First-principles data

In the lab, NbB2 (P6/mmm) shows a Debye temperature of 617 K (calorimetric, low temperature, acoustic modes only convention, low-temperature heat capacity).
Task: estimate the PET-OMAD-S (machine-learned potential) result for AlB2-type niobium diboride (No. 191).
Answer: elastic constant C44 219.7 GPa, highest zone-centre vibration of the computed cell 763.5 cm⁻¹, Poisson's ratio (Hill average) 0.207, longitudinal speed of sound in a polycrystal 8.461 km/s, transverse speed of sound in a polycrystal 5.144 km/s and elastic Debye temperature 810.2 K

Q: What does PET-MAD-S 1.6 (machine-learned potential) give for hexagonal NbMoRuC (No. 187)?
A: The elastic constant C44 is 64.30 GPa, the Poisson's ratio (Hill average) is 0.324, the longitudinal speed of sound in a polycrystal is 6.487 km/s, the transverse speed of sound in a polycrystal is 3.309 km/s and the elastic Debye temperature is 466.3 K.

Q: What does DFT-PBEsol give for L12 ScIn₃?
A: The elastic constant C44 is 26.09 GPa, the Poisson's ratio (Hill average) is 0.322, the longitudinal speed of sound in a polycrystal is 3.717 km/s, the transverse speed of sound in a polycrystal is 1.903 km/s and the elastic Debye temperature is 226.2 K.

Q: What does PET-OMAD-S (machine-learned potential) give for 2H-copper scandium oxide?
A: The elastic constant C44 is 6.31 GPa, the Poisson's ratio (Hill average) is 0.399, the longitudinal speed of sound in a polycrystal is 6.298 km/s, the transverse speed of sound in a polycrystal is 2.587 km/s and the elastic Debye temperature is 375.1 K.

Task: estimate the DFT-PBEsol result for tetragonal AgSn (No. 141).
Answer: elastic constant C44 -1.15 GPa

Task: estimate the GFN1-xTB (tight binding) result for tetragonal InAl₂P₂As (No. 119).
Answer: elastic constant C44 37.68 GPa, Poisson's ratio (Hill average) 0.323, Vickers hardness (empirical estimate) 4.166 GPa, longitudinal speed of sound in a polycrystal 5.342 km/s, transverse speed of sound in a polycrystal 2.731 km/s and elastic Debye temperature 320.9 K

Task: estimate the DFT (LDA) result for tetragonal In₂PSb (No. 115).
Answer: elastic constant C44 33.90 GPa, Poisson's ratio (Hill average) 0.299, Vickers hardness (empirical estimate) 4.009 GPa, longitudinal speed of sound in a polycrystal 4.094 km/s, transverse speed of sound in a polycrystal 2.192 km/s and elastic Debye temperature 238.0 K

Experimentally, Sr (α (A1), Fm-3m) has a Poisson's ratio of 0.28 (298 K).
Task: estimate the DFT-PBEsol result for body-centered cubic strontium.
Answer: elastic constant C44 15.20 GPa and Poisson's ratio (Hill average) 0.261

Task: estimate the PET-OMAD-S (machine-learned potential) result for chromatite (calcium chromate).
Answer: elastic constant C44 32.26 GPa, Poisson's ratio (Hill average) 0.317, longitudinal speed of sound in a polycrystal 6.036 km/s, transverse speed of sound in a polycrystal 3.126 km/s and elastic Debye temperature 437.7 K

Task: estimate the PET-OMAD-S (machine-learned potential) result for trigonal HfWNbC₃ (No. 156).
Answer: elastic constant C44 201.2 GPa, Poisson's ratio (Hill average) 0.265, longitudinal speed of sound in a polycrystal 6.385 km/s, transverse speed of sound in a polycrystal 3.610 km/s and elastic Debye temperature 535.8 K

Task: estimate the PET-OMAD-S (machine-learned potential) result for tetragonal ScAg₂ (No. 139).
Answer: elastic constant C44 55.66 GPa and Poisson's ratio (Hill average) 0.326

Q: What does DFT (LDA) give for cubic HfCu₂Al (No. 225) (lattice fixed to that of TiCu₂Al)?
A: The elastic constant C44 is 109.9 GPa, the Poisson's ratio (Hill average) is 0.352, the longitudinal speed of sound in a polycrystal is 5.606 km/s, the transverse speed of sound in a polycrystal is 2.678 km/s and the elastic Debye temperature is 383.8 K.

Q: What does PET-OMAD-S (machine-learned potential) give for hexagonal BeTiSi (No. 194)?
A: The elastic constant C44 is 122.6 GPa, the Poisson's ratio (Hill average) is 0.237, the longitudinal speed of sound in a polycrystal is 7.811 km/s, the transverse speed of sound in a polycrystal is 4.587 km/s and the elastic Debye temperature is 656.2 K.

Task: estimate the PET-OMat-S (machine-learned potential) result for tetragonal TiMo₃ (No. 123).
Answer: elastic constant C44 31.71 GPa, Poisson's ratio (Hill average) 0.391, longitudinal speed of sound in a polycrystal 5.576 km/s, transverse speed of sound in a polycrystal 2.362 km/s and elastic Debye temperature 317.4 K

Task: estimate the DFT (LDA) result for tetragonal Li₂CP₂ (No. 139).
Answer: elastic constant C44 -1.62 GPa

Task: estimate the PET-MAD-S 1.6 (machine-learned potential) result for trigonal Ta₃VC₂ (No. 156).
Answer: elastic constant C44 82.06 GPa, Poisson's ratio (Hill average) 0.287, longitudinal speed of sound in a polycrystal 5.429 km/s, transverse speed of sound in a polycrystal 2.968 km/s and elastic Debye temperature 417.9 K

Experimentally, Pt (Fm-3m) has a C44 of 76.5 GPa (fcc), a Poisson's ratio of 0.39, a longitudinal speed of sound of 3.96 km/s (polycrystal, 293 K), a transverse speed of sound of 1.73 km/s (293 K) and a Debye temperature of 225 K (fcc, 298 K).
Q: What does DFT-PBE give for platinum?
A: The elastic constant C44 is 65.22 GPa, the Poisson's ratio (Hill average) is 0.396, the longitudinal speed of sound in a polycrystal is 3.950 km/s, the transverse speed of sound in a polycrystal is 1.637 km/s and the elastic Debye temperature is 220.6 K.

Q: What does PET-MAD-S 1.6 (machine-learned potential) give for NiAs-type SnCu (No. 194)?
A: The elastic constant C44 is 8.83 GPa, the Poisson's ratio (Hill average) is 0.460, the longitudinal speed of sound in a polycrystal is 3.237 km/s, the transverse speed of sound in a polycrystal is 0.886 km/s and the elastic Debye temperature is 113.3 K.

Task: estimate the PET-OMAD-S (machine-learned potential) result for trigonal BaMg₂Sb₂ (No. 164).
Answer: elastic constant C44 27.63 GPa, Poisson's ratio (Hill average) 0.238, longitudinal speed of sound in a polycrystal 3.892 km/s, transverse speed of sound in a polycrystal 2.281 km/s and elastic Debye temperature 238.2 K

Q: What does PET-MAD-S 1.6 (machine-learned potential) give for Nb2HfC (P63/mmc)?
A: The elastic constant C44 is 32.97 GPa, the Poisson's ratio (Hill average) is 0.359, the longitudinal speed of sound in a polycrystal is 4.814 km/s, the transverse speed of sound in a polycrystal is 2.260 km/s and the elastic Debye temperature is 299.6 K.

Q: What does DFT-PBEsol give for rhombohedral potassium lanthanum sulfide (No. 166)?
A: The elastic constant C44 is 22.24 GPa, the Poisson's ratio (Hill average) is 0.253, the longitudinal speed of sound in a polycrystal is 4.506 km/s, the transverse speed of sound in a polycrystal is 2.590 km/s and the elastic Debye temperature is 281.4 K.

Task: estimate the MACE-MPA-0 (machine-learned potential) result for tetragonal TaNb₂ (No. 139) (lattice fixed to that of TaMo₂).
Answer: elastic constant C44 25.59 GPa, Poisson's ratio (Hill average) 0.444, longitudinal speed of sound in a polycrystal 5.522 km/s, transverse speed of sound in a polycrystal 1.754 km/s and elastic Debye temperature 234.2 K

Q: What does PET-OMat-S (machine-learned potential) give for trigonal TiVCN (No. 156)?
A: The elastic constant C44 is 115.2 GPa, the Poisson's ratio (Hill average) is 0.250, the longitudinal speed of sound in a polycrystal is 9.535 km/s, the transverse speed of sound in a polycrystal is 5.507 km/s and the elastic Debye temperature is 858.6 K.

Q: What does PET-OMat-S (machine-learned potential) give for trigonal AgCuSb₂ (No. 164)?
A: The elastic constant C44 is 19.81 GPa, the Poisson's ratio (Hill average) is 0.377, the longitudinal speed of sound in a polycrystal is 3.303 km/s, the transverse speed of sound in a polycrystal is 1.470 km/s and the elastic Debye temperature is 175.8 K.

Task: estimate the PET-OMAD-S (machine-learned potential) result for hexagonal YAuO₂ (No. 194).
Answer: elastic constant C44 38.07 GPa and Poisson's ratio (Hill average) 0.309

Q: What does PET-OMAD-S (machine-learned potential) give for tetragonal ScAl₂N₃ (No. 119)?
A: The elastic constant C44 is 79.02 GPa, the Poisson's ratio (Hill average) is 0.321, the longitudinal speed of sound in a polycrystal is 8.976 km/s, the transverse speed of sound in a polycrystal is 4.607 km/s and the elastic Debye temperature is 677.7 K.

When LuH2 (Fm-3m) is measured, the Debye temperature is 361 K.
Q: What does DFT-PBEsol give for cubic lutetium dihydride?
A: The elastic constant C44 is 80.36 GPa, the Poisson's ratio (Hill average) is 0.237, the longitudinal speed of sound in a polycrystal is 4.351 km/s, the transverse speed of sound in a polycrystal is 2.553 km/s and the elastic Debye temperature is 388.6 K.

Q: What does DFT-PBEsol give for delafossite cuprous aluminate (No. 166)?
A: The elastic constant C44 is 38.40 GPa, the Poisson's ratio (Hill average) is 0.303, the longitudinal speed of sound in a polycrystal is 7.554 km/s, the transverse speed of sound in a polycrystal is 4.014 km/s and the elastic Debye temperature is 621.4 K.

Q: What does SevenNet-0 (machine-learned potential) give for trigonal TaWMoAs₃ (No. 156)?
A: The elastic constant C44 is 75.06 GPa, the Poisson's ratio (Hill average) is 0.369, the longitudinal speed of sound in a polycrystal is 4.524 km/s, the transverse speed of sound in a polycrystal is 2.062 km/s and the elastic Debye temperature is 269.9 K.

Q: What does MACE-MPA-0 (machine-learned potential) give for tetragonal NiAgCu₂ (No. 139)?
A: The elastic constant C44 is 71.78 GPa, the Poisson's ratio (Hill average) is 0.348, the longitudinal speed of sound in a polycrystal is 4.529 km/s, the transverse speed of sound in a polycrystal is 2.185 km/s and the elastic Debye temperature is 309.3 K.

Q: What does DFT-r2SCAN give for cubic TaWMo₂ (No. 225)?
A: The elastic constant C44 is 99.59 GPa, the Drude plasma energy (mean over directions) is 7.423 eV, the resistivity times mean free path, ρλ (mean over directions) is 7.871 10⁻¹⁶ Ω m², the Poisson's ratio (Hill average) is 0.306, the longitudinal speed of sound in a polycrystal is 5.481 km/s and the transverse speed of sound in a polycrystal is 2.896 km/s.

Q: What does PET-OMAD-S (machine-learned potential) give for trigonal HgZn₂S₃ (No. 156)?
A: The elastic constant C44 is 23.58 GPa, the Poisson's ratio (Hill average) is 0.331, the longitudinal speed of sound in a polycrystal is 4.282 km/s, the transverse speed of sound in a polycrystal is 2.150 km/s and the elastic Debye temperature is 259.9 K.